Calculated properties

Task: estimate the DFT (r2SCAN) result for Ta4Ca3NaN8 [R-3m] (-0.75% uniaxial deformation along [11-20]).
Answer: density of states N(E) averaged over approximately EF ± 0.4 eV 0.283 states/eV per atom, elastic strain energy 0.890 meV atom⁻¹ and σ (uniaxial, tension positive) -3.009 GPa

Q: What does hybrid DFT (HSE06) give for Au5Mg2P2 [P4/mmm]?
A: The formation energy from the elements is -0.15 eV atom⁻¹.

Task: estimate the evGW0@r²SCAN result for ordered Cd0.5Zn0.5Se0.75Te0.25 [C2] (+0.5% equibiaxial strain in (001)).
Answer: calculated minimum direct band gap 1.780 eV

Q: What does PET-MAD-S 1.6 (machine-learned potential) give for In3Ba [Pm-3m]?
A: The formation energy from the elements is -0.36 eV atom⁻¹.

Task: estimate the HSE06+D3 result for C3I3N3 [R-3c] (at p = 3 GPa).
Answer: calculated minimum direct band gap 3.307 eV

Q: What does DFT-LDA give for SnReS4 [C2/m] (at 2 GPa)?
A: The density of states N(E) averaged over approximately EF ± 0.2 eV is 0.636 states/eV per atom and the maximum spin magnetic moment on a single atom is 0.000 μB.

Q: What does DFT (PBEsol) give for Cs3NaS4 [Immm]?
A: The lowest ω_opt(Γ) (< 0 if imaginary) is 42.15 cm-1.

Task: estimate the HISS result for Lu3Co2Zn [P4/mmm].
Answer: calculated band-gap energy 0.00 eV

Task: estimate the DFT (r2SCAN) result for Na2LiCu3C6 [R32] (remark: doubtful).
Answer: direction-averaged hole mass mh (harmonic mean) 1.337 m₀

Q: What does GFN1-xTB (tight binding) give for 2H-germanium (+4.5% biaxial (11-20) strain at constant perpendicular cell length)?
A: The elastic strain energy is 43.00 meV atom⁻¹ and the half-trace of the in-plane stress tensor (compression negative) is 5.449 GPa.

Task: estimate the DFT (r2SCAN) result for ilmenite CdTiO3 [R-3].
Answer: me* 2.03 m₀

Q: What does DFT (r2SCAN) give for VNb8 [I4/mmm]?
A: The density of states N(E) averaged over approximately EF ± 0.2 eV is 1.398 states/eV per atom.